First-principles data

formula; system; functional; remark; result
non-crystalline In–Ga–Zn oxide with [In]:[Ga]:[Zn] = 2:1:2; O atom (of those within 4 Å) whose 1s level changes most at an O vacancy (charge +2); r²SCAN with half a core hole; "such values missed their lab check; a learned potential made the glass; some sites include a lasting rearrangement of the glass"; "1σ scatter in the centre of gravity of the oxygen K-edge absorption among 31 sites 0.27 eV; site-averaged O K-edge NEXAFS centroid for the 3 atoms with a first coordination shell of 2 In and 1 Ga (528–548 eV window, 1 eV broadening, calibrated to the experimental peak position of ZnO) 538.66 eV; centre of gravity of the oxygen K-edge absorption spectrum over 528–548 eV, with 1 eV broadening and calibration to the measured peak of ZnO, averaged across the 5 sites with 2 In, 1 Ga and 1 Zn as bonded neighbours 538.56 eV; site-averaged O K-edge NEXAFS centroid for the 3 atoms with a first coordination shell of 2 In and 2 Zn (528–548 eV window, 1 eV broadening, calibrated to the experimental peak position of ZnO) 538.48 eV; site-averaged O K-edge NEXAFS centroid for the 3 atoms with a first coordination shell of 3 In and 1 Zn (528–548 eV window, 1 eV broadening, calibrated to the experimental peak position of ZnO) 538.52 eV; centre of gravity of the oxygen K-edge absorption spectrum over 528–548 eV, with 1 eV broadening and calibration to the measured peak of ZnO, averaged across the 4 sites with 1 In, 1 Ga and 1 Zn as bonded neighbours 538.72 eV"
non-crystalline In–Ga–Zn oxide with [In]:[Ga]:[Zn] = 4:1:1; O atom (of those within 4 Å) whose 1s level changes most at an O vacancy (charge +2); r²SCAN with a full core hole; "such values missed their lab check; a learned potential made the glass; some sites include a lasting rearrangement of the glass"; "1σ scatter in the centre of gravity of the oxygen K-edge absorption among 31 sites 0.27 eV; site-averaged O K-edge NEXAFS centroid for the 5 atoms with a first coordination shell of 2 In and 1 Ga (528–548 eV window, 1 eV broadening, calibrated to the experimental peak position of ZnO) 538.37 eV; centre of gravity of the oxygen K-edge absorption spectrum over 528–548 eV, with 1 eV broadening and calibration to the measured peak of ZnO, averaged across the 4 sites with 2 In, 1 Ga and 1 Zn as bonded neighbours 538.38 eV; O K-edge XAS centroid (528–548 eV, 1 eV broadening, calibrated to the measured ZnO peak, averaged over the 5 O sites bonded to 3 In) 538.17 eV; O K-edge XAS centroid (528–548 eV, 1 eV broadening, calibrated to the measured ZnO peak, averaged over the 6 O sites bonded to 4 In) 538.08 eV; centre of gravity of the oxygen K-edge absorption spectrum over 528–548 eV, with 1 eV broadening and calibration to the measured peak of ZnO, averaged across the 4 sites with 1 In, 1 Ga and 1 Zn as bonded neighbours 538.63 eV"